1. C15 LuRh2: r²SCAN+D3 magnetization M 0.00 μB/atom
2. corundum-type Ti2O3 (space group R-3c): HSEsol (remark: in its own antiferromagnetic order) magnetization M 0.00 μB/atom
3. GdPd (space group Cmcm): RPBE (remark: in its own antiferromagnetic order) magnetization M 0.00 μB/atom
4. Ce-Sn compound CeSn3 (space group #221): PBE+D3 (remark: in its own antiferromagnetic order) magnetization M 0.00 μB/atom